First-principles data

ordered Ba0.5Sr0.5RuO3 in P4/mmm, tetragonal, -4.5% (001) biaxial strain | DFT-LDA (remark: doubtful) | maximum local spin moment: 0.002 μ_B
PbMnI4 in R-3m | PBE+D3(BJ) | maximum local spin moment: 4.472 μ_B
Mn4CoB2P in I4/mcm, tetragonal | DFT (PBE) | maximum local spin moment: 2.100 μ_B
Ta3VS10 in P4mm, tetragonal, at a pressure of 4 GPa | r2SCAN meta-GGA (remark: doubtful) | maximum local spin moment: 1.046 μ_B